DFT results

| compound | case | theory | mean qB(Ga) [e] | mean qB(Hf) [e] | mean qB(Li) [e] | mean qB(N) [e] |
|---|---|---|---|---|---|---|
| GaN with dual cation substitution by Li (4.17%) and Hf (8.33%) in the layered-hexagonal (h-BN-type) phase, layers held planar | cell and ions relaxed to zero stress, single Ga42Hf4Li2N48 SQS cell | r2SCAN+rVV10 | 1.70 | 2.37 | 0.88 | -1.72 |